BaY4Si3O13 in P63 by DFT (r2SCAN) → zz component of the Ba electric-field-gradient tensor in its principal axis system -6.64 ×10²¹ V/m², Ba-site field-gradient asymmetry parameter 0.00, magnitude of CQ(Ba) 37.9 MHz, maximum barium nuclear quadrupole resonance (NQR) frequency 19.0 MHz, zz component of the Si electric-field-gradient tensor in its principal axis system 0.84 ×10²¹ V/m², Si-site field-gradient asymmetry parameter 0.90
NiMnLaGe2 in No. 119 by DFT (r2SCAN) → zz component of the La electric-field-gradient tensor in its principal axis system -0.22 ×10²¹ V/m², La-site field-gradient asymmetry parameter 0.00, magnitude of CQ(La) 1.12 MHz, maximum lanthanum nuclear quadrupole resonance (NQR) frequency 0.240 MHz, zz component of the Mn electric-field-gradient tensor in its principal axis system 0.18 ×10²¹ V/m², Mn-site field-gradient asymmetry parameter 0.00
Pd4FeW in No. 123 by DFT (r2SCAN) → zz component of the W electric-field-gradient tensor in its principal axis system 3.88 ×10²¹ V/m², W-site field-gradient asymmetry parameter 0.00, zz component of the Fe electric-field-gradient tensor in its principal axis system 2.61 ×10²¹ V/m², Fe-site field-gradient asymmetry parameter 0.00
Ni6MnV in No. 123 by DFT (r2SCAN) → zz component of the V electric-field-gradient tensor in its principal axis system 0.14 ×10²¹ V/m², V-site field-gradient asymmetry parameter 0.00, magnitude of CQ(V) 0.179 MHz, maximum vanadium nuclear quadrupole resonance (NQR) frequency 0.038 MHz, zz component of the Mn electric-field-gradient tensor in its principal axis system 0.50 ×10²¹ V/m², Mn-site field-gradient asymmetry parameter 0.00
Al2AsO7H3 in No. 12 by DFT (r2SCAN) → zz component of the As electric-field-gradient tensor in its principal axis system 3.13 ×10²¹ V/m², As-site field-gradient asymmetry parameter 0.62, magnitude of CQ(As) 23.5 MHz, maximum arsenic nuclear quadrupole resonance (NQR) frequency 12.5 MHz
PdLaSbH in No. 156 by DFT (r2SCAN) → zz component of the La electric-field-gradient tensor in its principal axis system 1.87 ×10²¹ V/m², La-site field-gradient asymmetry parameter 0.00, magnitude of CQ(La) 9.31 MHz, maximum lanthanum nuclear quadrupole resonance (NQR) frequency 1.99 MHz, zz component of the Pd electric-field-gradient tensor in its principal axis system 2.91 ×10²¹ V/m², Pd-site field-gradient asymmetry parameter 0.00
InZnMg2 in No. 139 by DFT (r2SCAN) → zz component of the Mg electric-field-gradient tensor in its principal axis system 0.14 ×10²¹ V/m², Mg-site field-gradient asymmetry parameter 0.00, magnitude of CQ(Mg) 0.654 MHz, maximum magnesium nuclear quadrupole resonance (NQR) frequency 0.196 MHz, zz component of the Zn electric-field-gradient tensor in its principal axis system -0.68 ×10²¹ V/m², Zn-site field-gradient asymmetry parameter 0.00
Co9Nb2Zr in No. 166 by DFT (r2SCAN) → zz component of the Zr electric-field-gradient tensor in its principal axis system 7.17 ×10²¹ V/m², Zr-site field-gradient asymmetry parameter 0.00, magnitude of CQ(Zr) 30.5 MHz, maximum zirconium nuclear quadrupole resonance (NQR) frequency 9.16 MHz, zz component of the Nb electric-field-gradient tensor in its principal axis system 5.40 ×10²¹ V/m², Nb-site field-gradient asymmetry parameter 0.00
Ga2Au6Cu in No. 12 by DFT (r2SCAN) → zz component of the Cu electric-field-gradient tensor in its principal axis system -2.28 ×10²¹ V/m², Cu-site field-gradient asymmetry parameter 0.01, magnitude of CQ(Cu) 12.1 MHz, maximum copper nuclear quadrupole resonance (NQR) frequency 6.06 MHz, zz component of the Ga electric-field-gradient tensor in its principal axis system -3.76 ×10²¹ V/m², Ga-site field-gradient asymmetry parameter 0.78
ZnPdY in No. 63 by DFT (r2SCAN) → zz component of the Zn electric-field-gradient tensor in its principal axis system 5.13 ×10²¹ V/m², Zn-site field-gradient asymmetry parameter 0.78, magnitude of CQ(Zn) 15.1 MHz, maximum zinc nuclear quadrupole resonance (NQR) frequency 4.15 MHz
chromium nitride in No. 109 by DFT (r2SCAN) → zz component of the Cr electric-field-gradient tensor in its principal axis system 0.75 ×10²¹ V/m², Cr-site field-gradient asymmetry parameter 0.19, magnitude of CQ(Cr) 2.72 MHz, maximum chromium nuclear quadrupole resonance (NQR) frequency 1.37 MHz, zz component of the N electric-field-gradient tensor in its principal axis system 0.83 ×10²¹ V/m², N-site field-gradient asymmetry parameter 0.83
AuCu3-type Sn3Th by DFT (r2SCAN) → zz component of the Th electric-field-gradient tensor in its principal axis system 0.00 ×10²¹ V/m², zz component of the Sn electric-field-gradient tensor in its principal axis system 20.8 ×10²¹ V/m², Sn-site field-gradient asymmetry parameter 0.00